{"formula": "a-In–Ga–Zn–O with cation ratio In:Ga:Zn = 2:3:1", "case": "O atom (bonded to 3 Ga at 1.87 to 1.99 Å), defect-free, quenched sample 2", "xc": "r²SCAN", "remark": "such values missed their lab check; a learned potential made the glass", "quadrupole coupling C_Q of ¹⁷O [MHz]": 5.60, "field-gradient asymmetry η": 0.34}
{"formula": "a-In–Ga–Zn–O with cation ratio In:Ga:Zn = 10:1:1", "case": "O atom (bonded to 3 In; 2.26 Å from the defect) at an O vacancy holding two H (charge +2; as one H on metal and a hydroxyl; the missing O was bonded to 4 In; nearest metals In at 2.1 Å, In at 2.2 Å, In at 2.3 Å, In at 2.3 Å and In at 3.4 Å)", "xc": "r²SCAN", "remark": "such values missed their lab check; a learned potential made the glass", "quadrupole coupling C_Q of ¹⁷O [MHz]": 2.72, "field-gradient asymmetry η": 0.63}
{"formula": "amorphous In-Zn-O with In:Zn = 5:1", "case": "O atom (bonded to 3 In and 1 Zn; 3.88 Å from the defect) at interstitial H (charge +1; as a hydroxyl; nearest metals In at 2.6 Å, In at 2.7 Å, In at 2.9 Å, In at 3.0 Å and In at 3.2 Å)", "xc": "LAK on r2SCAN geometries", "remark": "such values missed their lab check; a learned potential made the glass", "quadrupole coupling C_Q of ¹⁷O [MHz]": -3.21}
{"formula": "amorphous InGaZnO4 with a low mass density of 5.24 g cm⁻³", "case": "O atom (bonded to 1 In, 1 Ga and 2 Zn at 1.94 to 2.17 Å), defect-free, quenched sample 2", "xc": "LAK on r2SCAN geometries", "remark": "such values missed their lab check; a learned potential made the glass", "quadrupole coupling C_Q of ¹⁷O [MHz]": 1.55}
{"formula": "amorphous In-Ga-Zn oxide (In:Ga:Zn = 2:1:1)", "case": "O atom (bonded to 2 In, 1 Ga and 1 Zn; 3.94 Å from the defect) at an O vacancy (charge 0; the missing O was bonded to 2 In and 1 Ga; nearest metals Ga at 1.6 Å, In at 1.9 Å, In at 2.6 Å, Zn at 2.7 Å and Zn at 2.9 Å)", "xc": "HSE06 on r2SCAN geometries", "remark": "such values missed their lab check; a learned potential made the glass", "quadrupole coupling C_Q of ¹⁷O [MHz]": 3.05}
{"formula": "amorphous In-Ga-Zn oxide (In:Ga:Zn = 4:2:3)", "case": "O atom (bonded to 1 In and 2 Ga; 3.23 Å from the defect) at an O vacancy holding two H (charge 0; as two H on metals; the missing O was bonded to 4 In; nearest metals In at 2.1 Å, In at 2.2 Å, In at 2.6 Å, In at 2.6 Å and In at 3.3 Å)", "xc": "HSE06 on r2SCAN geometries", "remark": "such values missed their lab check; a learned potential made the glass", "quadrupole coupling C_Q of ¹⁷O [MHz]": 4.93}
{"formula": "amorphous In-Ga-O with In:Ga = 3:1", "case": "O atom (bonded to 4 Ga at 1.91 to 2.05 Å), defect-free, quenched sample 1", "xc": "LAK on r2SCAN geometries", "remark": "such values missed their lab check; a learned potential made the glass", "quadrupole coupling C_Q of ¹⁷O [MHz]": 2.54}
{"formula": "a-In–Ga–Zn–O with cation ratio In:Ga:Zn = 1:2:1", "case": "O atom (bonded to 1 In and 2 Ga; 3.65 Å from the defect) at an O vacancy holding one H (charge -1; as H on metal; the missing O was bonded to 1 In and 2 Ga; nearest metals Ga at 1.9 Å, In at 2.5 Å, Ga at 2.7 Å, In at 3.0 Å and In at 3.6 Å)", "xc": "r²SCAN", "remark": "such values missed their lab check; a learned potential made the glass; metals trap two of the electrons, and in HSE06 such forms are almost never as stable as charge +1; includes a lasting rearrangement of the glass", "quadrupole coupling C_Q of ¹⁷O [MHz]": 6.30, "field-gradient asymmetry η": 0.41}
{"formula": "a-In–Ga–Zn–O with cation ratio In:Ga:Zn = 2:2:1", "case": "O atom (bonded to 2 In and 1 Ga; 3.37 Å from the defect) at interstitial H (charge +1; as a hydroxyl; nearest metals In at 2.4 Å, In at 2.6 Å, Ga at 2.7 Å, In at 3.1 Å and In at 3.3 Å)", "xc": "HSE06 on r2SCAN geometries", "remark": "such values missed their lab check; a learned potential made the glass; includes a lasting rearrangement of the glass", "quadrupole coupling C_Q of ¹⁷O [MHz]": 5.43}
{"formula": "amorphous In-Zn oxide (In:Zn = 1:3)", "case": "O atom (bonded to 2 In and 2 Zn; 3.37 Å from the defect) at an O vacancy (charge 0; the missing O was bonded to 4 Zn; nearest metals Zn at 1.5 Å, Zn at 1.9 Å, Zn at 2.2 Å, Zn at 2.3 Å and Zn at 3.3 Å)", "xc": "HSE06 on r2SCAN geometries", "remark": "such values missed their lab check; a learned potential made the glass; includes a lasting rearrangement of the glass", "quadrupole coupling C_Q of ¹⁷O [MHz]": -0.80}
{"formula": "a-In–Ga–Zn–O with cation ratio In:Ga:Zn = 4:1:1", "case": "O atom (bonded to 1 In, 1 Ga and 1 Zn at 1.87 to 2.12 Å), defect-free, quenched sample 1", "xc": "r2SCAN with semicore states", "remark": "such values missed their lab check; a learned potential made the glass", "quadrupole coupling C_Q of ¹⁷O [MHz]": 4.02}
{"formula": "a-In–Ga–Zn–O with cation ratio In:Ga:Zn = 1:3:2", "case": "O atom (bonded to 1 In and 3 Zn; 2.99 Å from the defect) at an O vacancy (charge 0; the missing O was bonded to 1 In, 1 Ga and 1 Zn; nearest metals Ga at 1.4 Å, Zn at 1.6 Å, In at 2.4 Å, Ga at 3.1 Å and In at 3.4 Å)", "xc": "r²SCAN", "remark": "such values missed their lab check; a learned potential made the glass", "quadrupole coupling C_Q of ¹⁷O [MHz]": -1.92, "field-gradient asymmetry η": 0.82}
{"formula": "amorphous In-Zn oxide (In:Zn = 1:1)", "case": "O atom (bonded to 3 In; 2.89 Å from the defect) at interstitial H (charge -1; as a hydroxyl; nearest metals Zn at 2.0 Å, In at 2.4 Å, In at 2.7 Å, In at 2.7 Å and In at 3.0 Å)", "xc": "HSE06 on r2SCAN geometries", "remark": "such values missed their lab check; a learned potential made the glass; metals trap two of the electrons, and in HSE06 such forms are almost never as stable as charge +1", "quadrupole coupling C_Q of ¹⁷O [MHz]": 5.49}
{"formula": "amorphous In-Zn oxide (In:Zn = 1:5)", "case": "O atom (bonded to 4 Zn; 3.27 Å from the defect) at interstitial H (charge -1; as H on metal; nearest metals Zn at 1.6 Å, In at 2.1 Å, Zn at 2.6 Å, Zn at 3.2 Å and Zn at 3.2 Å)", "xc": "LAK on r2SCAN geometries", "remark": "such values missed their lab check; a learned potential made the glass; usually not the lowest form at this charge", "quadrupole coupling C_Q of ¹⁷O [MHz]": -2.16}
{"formula": "a-In–Ga–Zn–O with cation ratio In:Ga:Zn = 1:3:6", "case": "O atom (bonded to 2 Ga and 1 Zn; 3.86 Å from the defect) at an O vacancy (charge +2; the missing O was bonded to 1 Ga and 3 Zn; nearest metals Zn at 2.2 Å, Ga at 2.5 Å, Zn at 2.6 Å, Zn at 2.7 Å and Zn at 3.4 Å)", "xc": "HSE06 on r2SCAN geometries", "remark": "such values missed their lab check; a learned potential made the glass", "quadrupole coupling C_Q of ¹⁷O [MHz]": 5.27}
{"formula": "a-In–Ga–Zn–O with cation ratio In:Ga:Zn = 2:1:3", "case": "O atom (bonded to 1 In, 1 Ga and 2 Zn; 3.05 Å from the defect) at interstitial H (charge -1; as a hydroxyl; nearest metals Zn at 2.4 Å, Zn at 2.5 Å, In at 2.6 Å, In at 2.6 Å and In at 2.7 Å)", "xc": "r²SCAN", "remark": "such values missed their lab check; a learned potential made the glass; metals trap two of the electrons, and in HSE06 such forms are almost never as stable as charge +1; includes a lasting rearrangement of the glass", "quadrupole coupling C_Q of ¹⁷O [MHz]": 3.36, "field-gradient asymmetry η": 0.71}
{"formula": "amorphous In-Ga-Zn oxide (In:Ga:Zn = 3:1:2)", "case": "O atom (bonded to 1 In and 3 Zn; 3.86 Å from the defect) at an O vacancy holding two H (charge +2; as one H on metal and a hydroxyl; the missing O was bonded to 2 In and 1 Ga; nearest metals Ga at 1.8 Å, In at 2.2 Å, In at 2.4 Å, Ga at 3.4 Å and Zn at 3.5 Å)", "xc": "HSE06 on r2SCAN geometries", "remark": "such values missed their lab check; a learned potential made the glass; the sign means little, as η is near 1", "quadrupole coupling C_Q of ¹⁷O [MHz]": -2.86}
{"formula": "amorphous Ga-Zn-O with Ga:Zn = 1:2", "case": "O atom (bonded to 2 Ga and 2 Zn; 3.36 Å from the defect) at an O vacancy holding two H (charge 0; as two H on metals; the missing O was bonded to 1 Ga and 3 Zn; nearest metals Zn at 1.6 Å, Ga at 1.9 Å, Zn at 1.9 Å, Zn at 3.0 Å and Zn at 3.2 Å)", "xc": "HSE06 on r2SCAN geometries", "remark": "such values missed their lab check; a learned potential made the glass", "quadrupole coupling C_Q of ¹⁷O [MHz]": 3.69}
{"formula": "amorphous In-Ga-O with In:Ga = 1:1", "case": "O atom (bonded to 2 In and 1 Ga; to 3 In and 1 Ga without the defect; 1.78 Å from the defect) at interstitial H (charge +1; as a hydroxyl; nearest metals In at 2.7 Å, In at 2.7 Å, In at 2.7 Å, Ga at 3.0 Å and In at 3.3 Å)", "xc": "LAK on r2SCAN geometries", "remark": "such values missed their lab check; a learned potential made the glass", "quadrupole coupling C_Q of ¹⁷O [MHz]": 3.51}
{"formula": "a-In–Ga–Zn–O with cation ratio In:Ga:Zn = 2:1:2", "case": "O atom (bonded to 1 Ga and 3 Zn; 3.37 Å from the defect) at an O vacancy (charge 0; the missing O was bonded to 1 In, 1 Ga and 2 Zn; nearest metals Zn at 1.6 Å, Ga at 1.8 Å, Zn at 1.8 Å, In at 2.9 Å and Zn at 3.4 Å)", "xc": "LAK on r2SCAN geometries", "remark": "such values missed their lab check; a learned potential made the glass; the sign means little, as η is near 1", "quadrupole coupling C_Q of ¹⁷O [MHz]": -2.24}
{"formula": "a-In–Ga–Zn–O with cation ratio In:Ga:Zn = 1:1:2", "case": "O atom (bonded to 2 In and 2 Zn; 2.85 Å from the defect) at interstitial H (charge -1; as a hydroxyl; nearest metals Zn at 2.5 Å, Zn at 2.6 Å, Ga at 2.9 Å, In at 3.4 Å and Ga at 3.5 Å)", "xc": "r²SCAN", "remark": "such values missed their lab check; a learned potential made the glass; metals trap two of the electrons, and in HSE06 such forms are almost never as stable as charge +1", "quadrupole coupling C_Q of ¹⁷O [MHz]": 1.75, "field-gradient asymmetry η": 0.77}
{"formula": "a-In–Ga–Zn–O with cation ratio In:Ga:Zn = 5:1:6", "case": "O atom (bonded to 2 In and 2 Zn; 3.06 Å from the defect) at interstitial H (charge -1; as a hydroxyl; nearest metals Zn at 2.5 Å, In at 2.6 Å, In at 2.6 Å, Ga at 2.7 Å and Zn at 2.9 Å)", "xc": "HSE06 on r2SCAN geometries", "remark": "such values missed their lab check; a learned potential made the glass; it may ionize in a larger cell; metals trap two of the electrons, and in HSE06 such forms are almost never as stable as charge +1", "quadrupole coupling C_Q of ¹⁷O [MHz]": 4.08}
{"formula": "amorphous In-Ga-O with In:Ga = 1:5", "case": "O atom (bonded to 3 Ga; 2.75 Å from the defect) at interstitial H (charge -1; as H on metal; nearest metals Ga at 1.6 Å, Ga at 2.6 Å, Ga at 3.1 Å, Ga at 3.2 Å and Ga at 3.3 Å)", "xc": "HSE06 on r2SCAN geometries", "remark": "such values missed their lab check; a learned potential made the glass; usually not the lowest form at this charge", "quadrupole coupling C_Q of ¹⁷O [MHz]": 6.23}
{"formula": "amorphous Ga-Zn-O with Ga:Zn = 1:5", "case": "O atom (bonded to 1 Ga and 3 Zn; 3.46 Å from the defect) at interstitial H (charge -1; as H on metal; nearest metals Zn at 1.6 Å, Zn at 2.7 Å, Zn at 2.8 Å, Zn at 3.0 Å and Zn at 3.2 Å)", "xc": "HSE06 on r2SCAN geometries", "remark": "such values missed their lab check; a learned potential made the glass; usually not the lowest form at this charge; includes a lasting rearrangement of the glass", "quadrupole coupling C_Q of ¹⁷O [MHz]": -3.40}
{"formula": "amorphous In-Ga oxide (In:Ga = 1:2)", "case": "O atom (bonded to 2 In and 1 Ga; 3.54 Å from the defect) at interstitial H (charge -1; as H on metal; nearest metals Ga at 1.8 Å, In at 1.9 Å, In at 2.7 Å, Ga at 2.9 Å and Ga at 3.4 Å)", "xc": "r²SCAN", "remark": "such values missed their lab check; a learned potential made the glass; usually not the lowest form at this charge", "quadrupole coupling C_Q of ¹⁷O [MHz]": 5.57, "field-gradient asymmetry η": 0.25}
{"formula": "a-In–Ga–Zn–O with cation ratio In:Ga:Zn = 5:1:3", "case": "O atom (bonded to 4 In; 2.92 Å from the defect) at interstitial H (charge +1; as a hydroxyl; nearest metals Zn at 2.4 Å, In at 2.6 Å, Ga at 2.6 Å, In at 2.8 Å and In at 3.1 Å)", "xc": "HSE06 on r2SCAN geometries", "remark": "such values missed their lab check; a learned potential made the glass", "quadrupole coupling C_Q of ¹⁷O [MHz]": -0.78}
{"formula": "a-In–Ga–Zn–O with cation ratio In:Ga:Zn = 3:2:1", "case": "O atom (bonded to 3 In and 1 Zn; 3.03 Å from the defect) at an O vacancy holding one H (charge -1; as H on metal; the missing O was bonded to 2 In and 2 Ga; nearest metals In at 2.0 Å, In at 2.3 Å, Ga at 2.3 Å, Ga at 2.3 Å and In at 2.9 Å)", "xc": "r²SCAN", "remark": "such values missed their lab check; a learned potential made the glass; it may ionize in a larger cell; metals trap two of the electrons, and in HSE06 such forms are almost never as stable as charge +1", "quadrupole coupling C_Q of ¹⁷O [MHz]": -1.93, "field-gradient asymmetry η": 0.46}
{"formula": "amorphous In2O3", "case": "O atom (bonded to 4 In at 2.10 to 2.27 Å), defect-free, quenched sample 3", "xc": "r2SCAN with semicore states", "remark": "such values missed their lab check; a learned potential made the glass", "quadrupole coupling C_Q of ¹⁷O [MHz]": 2.22}